Simulation summary

Within r²SCAN, Mg₃Pd₂Au₂ (C2/m, #12) (remark: metallic, and in good metals electrons carry most of the heat) is found to have a B/G of 3.00, a longitudinal wave speed cL of 3.96 km s⁻¹, a transverse sound velocity of 1.90 km s⁻¹, a Debye sound velocity vD of 2.14 km s⁻¹, a characteristic Debye temperature Θ of 250 K and a minimum lattice contribution to the thermal conductivity of 0.67 W/(m·K).